PBEsol predicts that the band of the O-H stretch of weakly hydrogen-bonded OH bonded to Hf and Si (one mode per cell) at the reacting site after the step O-HfCl3* + H2Se → O-HfCl2(SeH)* + HCl (earlier: HfCl4 binds at O-H and loses Cl as HCl) on α-cristobalite SiO2(101) with 4.9 single silanols per nm² (1.6 nm² cell) (remark: not checked against measurements; the product may have lower forms) has an infrared intensity (per cell, field normal to the surface) of 7.0 km/mol.